Computed values

Calculations on the rhombohedral Y₂AsS (10-14) surface [R-3m, no. 166] with r2SCAN yield a γ_surf of 0.73 J/m2.
With r2SCAN+rVV10, we obtain for monoclinic Cu₂HgGeTeSe₃ [Cm, no. 8] a volume of 24.2 Å^3/atom.
Calculations on triclinic Ca₃Ga₃N₅ [P-1, no. 2] with PBEsol yield an average surface energy γ_avg of the Wulff particle of 1.10 J/m2, a Wulff area fraction of the main facet family of 19 %, a degree of flatness of the equilibrium particle shape of 1.06, an elongation ratio of the Wulff shape of 1.29, a Wadell sphericity of the Wulff polyhedron of 0.91 and a formation energy at a particle size of 5 nm of -0.648 eV atom⁻¹.
With r2SCAN+rVV10, we obtain for monoclinic La₂MgSnO₆ [P2₁/c, no. 14] a density of 6.68 g/cc, an energy above the convex hull of competing phases of -22 meV per atom and an atomisation energy per atom of 6.23 eV atom⁻¹.
Calculations on tetragonal Ru₂Pt [I4/mmm, no. 139] with r2SCAN yield a bulk elastic modulus of 306 GPa.
Calculations on orthorhombic La₃AlSn₃ [Cmcm, no. 63] with r2SCAN yield a density of 6.23 g/cc, an energy above the convex hull of competing phases of 91 meV per atom, an atomisation energy per atom of 4.32 eV atom⁻¹ and a density of states at the Fermi energy of 0.55 per eV per atom.
With r2SCAN+U, we obtain for Siᵢ in orthorhombic La₉Ni₅O₁₉ [Fmm2, no. 42] (remark: with one Ni atom pushed out of its site, with the framework broken) a Si–host binding energy for a single guest atom of 6.36 eV.
With HSE06, we obtain for La2ZnO4 [P42/ncm] a calculated band gap of 3.14 eV.